Simulation summary

[PET-OMat-S (machine-learned potential)] Sc2Pt2Al (space group Immm, No. 71): shear modulus (VRH average) = 42.71 GPa, VRH Young's modulus = 115.1 GPa, Poisson's ratio (Voigt–Reuss–Hill average) = 0.348, polycrystalline longitudinal sound velocity = 4.481 km s⁻¹, isotropic aggregate V_S = 2.165 km s⁻¹, Debye temperature (elastic) = 274.0 K
[SevenNet-0 (machine-learned potential)] MnPd2Al4 (space group R-3m, No. 166): shear modulus (VRH average) = 37.64 GPa, VRH Young's modulus = 102.0 GPa, C11 = 175.9 GPa, C12 = 91.31 GPa, C13 = 81.31 GPa, C33 = 189.9 GPa
[MACE-MPA-0 (machine-learned potential)] V2MoAl (space group P42/mmc): shear modulus (VRH average) = 67.84 GPa, VRH Young's modulus = 178.0 GPa, C11 = 279.7 GPa, C12 = 97.91 GPa, C13 = 95.41 GPa, C33 = 283.3 GPa
[GFN1-xTB (tight binding)] WCu7 (space group Fm-3m): shear modulus (VRH average) = 23.47 GPa, VRH Young's modulus = 64.61 GPa, C11 = 104.6 GPa, C12 = 78.27 GPa, C44 = 34.56 GPa, Poisson's ratio (Voigt–Reuss–Hill average) = 0.376
[MACE-MPA-0 (machine-learned potential)] Sc3TiN4 (space group P2/c, No. 13): shear modulus (VRH average) = 168.1 GPa, VRH Young's modulus = 401.9 GPa, Poisson's ratio (Voigt–Reuss–Hill average) = 0.196, polycrystalline longitudinal sound velocity = 9.882 km s⁻¹, isotropic aggregate V_S = 6.080 km s⁻¹, Debye temperature (elastic) = 900.9 K
[PET-OMat-S (machine-learned potential)] Fe13Ni (space group Amm2, No. 38): shear modulus (VRH average) = 113.1 GPa, VRH Young's modulus = 271.8 GPa, Poisson's ratio (Voigt–Reuss–Hill average) = 0.201, polycrystalline longitudinal sound velocity = 5.797 km s⁻¹, isotropic aggregate V_S = 3.545 km s⁻¹, Debye temperature (elastic) = 534.9 K
[PET-OMat-S (machine-learned potential)] Fe3In4 (space group C2/m, No. 12): shear modulus (VRH average) = 25.31 GPa, VRH Young's modulus = 65.59 GPa, Γ-point frequency of the computational cell's topmost phonon branch = 242.7 cm⁻¹, Poisson's ratio (Voigt–Reuss–Hill average) = 0.296, polycrystalline longitudinal sound velocity = 3.386 km s⁻¹, isotropic aggregate V_S = 1.823 km s⁻¹
[SevenNet-0 (machine-learned potential)] Hf2Si (dihafnium silicide) (space group P-62m, No. 189): shear modulus (VRH average) = 40.76 GPa, VRH Young's modulus = 111.5 GPa, total energy with respect to the I4/mcm structure = 69.75 meV/atom, Poisson's ratio (Voigt–Reuss–Hill average) = 0.368, polycrystalline longitudinal sound velocity = 4.179 km s⁻¹, isotropic aggregate V_S = 1.911 km s⁻¹